Computed values

Crystal, Case, Method, Remark, Yttrium 3d5/2 ionisation energy referred to the adsorbate-free surface's vacuum level after calibration against a single measured line [eV]
surface-hydroxylated bixbyite-structured Y2O3(111) bearing 3.1 bridge-bonded OH per nm², "surface Y atom (bonded to 5 O, and to S of the adsorbate; 1.5 Å below the adsorbate-free surface's top heavy atom; one of 3 alike) beside the adsorbed product of the step OH* + EtSH → SEt* + H2O, surface coverage 0.52 nm⁻²", r2SCAN ΔSCF on r2SCAN+rVV10 geometries, "its lab check passed, but had no case like this; its calibration, in a metal, may not carry over; the product may have lower forms; less sure for a transition metal in a compound", 160.16